monoclinic ordered Hf0.5Zr0.5VO4 in Pm, no. 6
functional: DFT-r2SCAN
calculated band gap: 0.0 eV

L12 Pt3In in Pm-3m
functional: SevenNet-0 (machine-learned potential)
G_Hill: 38.36 GPa
E_Hill: 108.0 GPa
elastic stiffness coefficient c11: 230.8 GPa
elastic stiffness coefficient c12: 176.3 GPa
elastic stiffness coefficient c44: 48.19 GPa
Voigt-Reuss-Hill Poisson ratio ν_VRH: 0.407

CoPt2Si6 in Immm
functional: DFT-PBE
lowest zone-centre optic mode frequency (negative when imaginary): 87.00 cm-1

HfNb2VO8 in Cmmm, -0.8% uniaxial strain along [001]
functional: DFT-PBEsol
spin polarization near the Fermi level: 61.53 %
maximum site-projected spin moment: 1.414 Bohr magnetons
elastic strain energy: 0.634 meV/atom
axial stress under uniaxial loading (tensile positive): -2.203 GPa

cubic tellurium (Te) in Pm-3m, no. 221, under +2.25% shear between [100] and [001]
functional: DFT (LDA)
calculated band gap: 0.0 eV
expt.: unstrained Te (P3121): band gap 0.33 eV (298 K)

WMoSSe3 in Cm
functional: PBE+D3(BJ)
shortest Se–X distance (X in the first shell): 2.524 Å
longest Se bond length in the first coordination shell: 2.538 Å

hexagonal PbSnSb2 in P-6m2, no. 187
functional: WC
remark: doubtful: it includes the strain energy of another functional's geometry
E_form: 0.1 eV per atom

rhombohedral ordered In0.5Ga0.5P0.5Sb0.5 in R3m, no. 160
functional: DFT (LDA)
cell volume per atom: 26 Å3/atom